compound & space group & case & method & result \\
\hline
Ti$_2$AsTe$_2$ & R-3m & - & r2SCAN meta-GGA & density ρ 5.91 g/cm³; formation energy ΔE$_{cp}$ relative to the most competing phases -3 meV per atom; energy of cohesion 4.28 eV per atom; density of states at the Fermi level 0.45 per eV per atom \\
Ba3NiO5 & I4/mcm & - & r2SCAN, with independent particles & extinction coefficient k of the film at 193 nm 0.45; thin-film refractive index (n) at λ = 193 nm 2.19; thickness for OD 3 at 193 nm 230 nm \\
LaPd$_2$Al$_2$(113) & P4/nmm & - & r2SCAN meta-GGA & E$_{surf}$ 1.31 J m-2 \\
TaVB$_3$ & Cmcm & - & r2SCAN meta-GGA & cell volume per atom 9.1 A^3/atom \\
LuAlSi & Cmcm & - & r2SCAN meta-GGA & net magnetization 0.00 Bohr magnetons per atom \\
YPt$_2$Au$_3$ & Imm2 & - & r2SCAN meta-GGA & cell volume per atom 18.6 A^3/atom \\
Ag2CdSnTe3Se & Cm & - & HSE06 hybrid DFT & theoretical bandgap 0.57 eV \\
CaSn4Te5 & I4/mmm & temperature: 300, mass of: Ca, mass: 118.7 & Boltzmann equation in r2SCAN+rVV10, with Ca's mass set to 118.7 & average lattice thermal conductivity at room temperature (BTE, r2SCAN) with the atomic mass of one element changed 1.48 W/(m K); maximum directional κ$_L$ at room temperature from the r2SCAN phonon Boltzmann transport equation with one element's mass modified 1.73 W/(m K); lowest directional κ$_L$ at room temperature (r2SCAN, phonon BTE, mass of one element altered) 0.97 W/(m K); ratio of maximum to minimum directional lattice thermal conductivity at room temperature from the Boltzmann transport equation with r2SCAN and an altered atomic mass for one element 1.79; r2SCAN BTE isotope-pure κ$_{ph}$ at room temperature, averaged over directions, with one element assigned a different mass 1.48 W/(m K); mean phonon Γ/ω at room temperature (r2SCAN BTE, atomic mass of one species altered) 6.44 % \\
rocksalt gallium telluride & Fm-3m & - & r2SCAN+rVV10, from the Fermi surface & mean plasma frequency 7.77 eV \\
CaIn2O4 & Fd-3m & - & r2SCAN meta-GGA & ΔE$_f$ -2.25 eV per atom \\
Pd$_5$GeSb & P4/mmm & - & r2SCAN meta-GGA & modulus of elasticity in shear 49 GPa; Young's modulus (Y) 133 GPa \\
Hf$_2$Zr$_2$O & P4/mmm & - & r2SCAN meta-GGA & ΔE$_f$ -1.16 eV per atom \\